Simulation summary

| Crystal | Space group | System | Method | Remark | Result |
|---|---|---|---|---|---|
| Al5 Fe1 | I4/mcm, No. 140 | - | GGA-PBEsol | - | electronic DOS in a window of about ±0.4 eV centered on the Fermi energy 0.616 states/eV per atom |
| anti-CdI2-type Ta₂C | - | Rh(Ta), sublattice concentration 1/18 | r²SCAN | - | electronic DOS in a window of about ±0.4 eV centered on the Fermi energy 0.309 states/eV per atom |
| Co1 Mo1 Ru1 Ti3 | P4mm, No. 99 | - | optB86b-vdW | - | electronic DOS in a window of about ±0.4 eV centered on the Fermi energy 0.809 states/eV per atom |
| Mg4Au2In | R-3m | neutral Mg vacancy (10-fold site), 28-atom cell | revTPSS | - | electronic DOS in a window of about ±0.4 eV centered on the Fermi energy 0.334 states/eV per atom |
| Ca6 Ge1 Pd2 | P31m, No. 157 | - | r2SCAN+SOC | - | electronic DOS in a window of about ±0.4 eV centered on the Fermi energy 0.554 states/eV per atom |
| Cr2 Mo3 N5 | P6̄m2, No. 187 | neutral Cᵢ, 40-site supercell | DFT-LDA | - | electronic DOS in a window of about ±0.4 eV centered on the Fermi energy 0.608 states/eV per atom |
| La1 Pd1 Zn1 | Pnma, No. 62 | Hg(Zn), sublattice concentration 1/8 | r²SCAN | - | electronic DOS in a window of about ±0.4 eV centered on the Fermi energy 0.639 states/eV per atom |
| WMo2Ru3 | P-6m2 | neutral Mo vacancy, 54-atom cell | r²SCAN | - | electronic DOS in a window of about ±0.4 eV centered on the Fermi energy 0.914 states/eV per atom |
| Sc3RuPd2 | P4/mmm | - | MS0 | - | electronic DOS in a window of about ±0.4 eV centered on the Fermi energy 0.474 states/eV per atom |
| Ge1 Pt2 Sc1 | Cmcm, No. 63 | - | GGA-PBEsol | - | electronic DOS in a window of about ±0.4 eV centered on the Fermi energy 0.304 states/eV per atom; arithmetic mean of the Voigt and Reuss shear moduli 61.61 GPa; isotropic Young's modulus in the Voigt–Reuss–Hill (VRH) scheme 165.6 GPa; maximum zone-centre phonon frequency ω_max of the modelled cell 285.4 1/cm; polycrystalline Poisson's ratio ν (Hill average) 0.344; polycrystalline P-wave velocity 4.476 km s⁻¹ |
| Cu1 Pd9 Zr2 | P4/mmm, No. 123 | neutral V(Zr), 24-site supercell | HSE12 | - | electronic DOS in a window of about ±0.4 eV centered on the Fermi energy 0.522 states/eV per atom |
| Hf1 Mo1 Se8 Sn2 | C2/m, No. 12 | - | OFR2 | not the ground state | electronic DOS in a window of about ±0.4 eV centered on the Fermi energy 0.412 states/eV per atom; spin polarization near the Fermi level 37.66 %; largest local magnetic moment (spin contribution) 1.473 Bohr magnetons |
| Ba5 F2 N4 Nb1 | Amm2, No. 38 | O(N) (4-fold site), sublattice concentration 1/16 | GGA-PBEsol | - | electronic DOS in a window of about ±0.4 eV centered on the Fermi energy 0.250 states/eV per atom |
| NbWMn4 | F-43m | - | HSE | - | electronic DOS in a window of about ±0.4 eV centered on the Fermi energy 0.582 states/eV per atom; spin polarization near the Fermi level 48.03 %; largest local magnetic moment (spin contribution) 3.902 Bohr magnetons |
| In3S4 | I41/amd | Ga substituting for In (6-fold site), 1 in 12 | rev-vdW-DF2 | - | electronic DOS in a window of about ±0.4 eV centered on the Fermi energy 0.303 states/eV per atom |
| C4 Hf2 Nb1 W1 | P1̄, No. 2 | Mn(Nb), sublattice concentration 1/4 | HISS | - | electronic DOS in a window of about ±0.4 eV centered on the Fermi energy 0.227 states/eV per atom; spin polarization near the Fermi level 1.79 %; net spin magnetic moment per cell 4.081 Bohr magnetons; largest local magnetic moment (spin contribution) 3.881 Bohr magnetons |